Computed values

When PbS (Fm-3m) is measured, the bulk modulus is 52.88 GPa (galena, 298 K).
Q: What does r2SCAN+D3 give for galena (lead sulfide)?
A: The bulk modulus K is 60 GPa.